Calculated properties

Crystal, Case, Method, Remark, Harmonic frequency [1/cm]
amorphous SiO2 with 4.1 OH per nm², "band of the symmetric N-C stretch of CH3 bonded to N (one mode per cell) at the reacting site after the step O-H* + SiMe3(NMe2) → O-SiMe2(NMe2)* + CH4, 1.5 nm² cell", DFT (PBEsol), "such values missed their lab check in r2SCAN+rVV10; one small patch, and a learned potential made the glass; the product may have lower forms", 920